DFT results

LiCuGa2Se2S2 (space group C2), +2.4% biaxial strain in the (010) plane | DFT-PBEsol | E_strained − E_unstrained 4.856 meV/atom | direction-averaged in-plane stress σip (positive for tension) 1.548 GPa
Ga3NP2 (space group I-4m2), -1% uniaxial strain along [001] | DFT (r2SCAN) | E_strained − E_unstrained 0.609 meV/atom | uniaxial normal stress (compression negative) -1.122 GPa
Al2CO (space group P-4m2), +4.5% biaxial strain in the (001) plane, other dimensions held | MACE-MPA-0 (machine-learned potential) | E_strained − E_unstrained 53.61 meV/atom | direction-averaged in-plane stress σip (positive for tension) 14.53 GPa
ordered Ga0.25Sc0.25In0.5N (space group Cm, No. 8), under biaxial strain of -1% in the (100) plane | DFT-PBEsol | E_strained − E_unstrained 3.091 meV/atom | direction-averaged in-plane stress σip (positive for tension) -4.391 GPa
GeSi2 (space group Imma, No. 74), under biaxial strain of -2% in the (001) plane | DFT (r2SCAN) | E_strained − E_unstrained 9.500 meV/atom | direction-averaged in-plane stress σip (positive for tension) -3.654 GPa
LiCd2GaS4 (space group I-42m), +3% biaxial strain in the (001) plane | DFT-PBEsol | E_strained − E_unstrained 5.268 meV/atom | direction-averaged in-plane stress σip (positive for tension) 1.243 GPa
W2ZnO4 (space group Fd-3m, No. 227), under biaxial strain of -2.25% in the (111) plane | PET-MAD-S 1.6 (machine-learned potential) | E_strained − E_unstrained -0.226 meV/atom | direction-averaged in-plane stress σip (positive for tension) 0.174 GPa
MnAl5 (space group P-62m), +1.5% biaxial strain in the (0001) plane, other dimensions held | DFT (r2SCAN) | E_strained − E_unstrained 6.282 meV/atom | direction-averaged in-plane stress σip (positive for tension) 4.556 GPa
AgMg2GaO4 (space group I-42m, No. 121), [001], [100] shear strain component = +2.25% | DFT-PBEsol | E_strained − E_unstrained 0.995 meV/atom | shear stress 1.124 GPa
Rb2TiCl4Br2 (space group I4/mmm, No. 139), under biaxial strain of +0.8% in the (001) plane | PET-OMat-S+D3(BJ) (machine-learned potential) | E_strained − E_unstrained 0.209 meV/atom | direction-averaged in-plane stress σip (positive for tension) 0.141 GPa
NbCoSi (space group F-43m, No. 216), +4.5% [111] uniaxial strain, lateral dimensions fixed | DFT-PBEsol | E_strained − E_unstrained 29.03 meV/atom | uniaxial normal stress (compression negative) 14.13 GPa
ordered Ga0.5Al0.5As0.5Sb0.5 (space group Pmm2, No. 25), under biaxial strain of -1.5% in the (001) plane | DFT (r2SCAN) | E_strained − E_unstrained 3.851 meV/atom | direction-averaged in-plane stress σip (positive for tension) -1.627 GPa
RbCO3 (space group R-3c), -3.6% biaxial strain in the (11-20) plane | r²SCAN+SOC | E_strained − E_unstrained 3.478 meV/atom | direction-averaged in-plane stress σip (positive for tension) -0.783 GPa
rutile (TiO2), [110], [001] shear strain component = +5.4% | r²SCAN+D3(BJ)-ATM | E_strained − E_unstrained 12.16 meV/atom | shear stress 6.968 GPa
TaP (space group I41md, No. 109), under biaxial strain of +1.6% in the (001) plane | DFT (LDA) | E_strained − E_unstrained 10.11 meV/atom | direction-averaged in-plane stress σip (positive for tension) 6.636 GPa
PbSe2 (space group I4/mcm, No. 140), ε_[100] = -0.75%, uniaxial | PET-OMAD-S (machine-learned potential) | E_strained − E_unstrained 0.151 meV/atom | uniaxial normal stress (compression negative) -0.261 GPa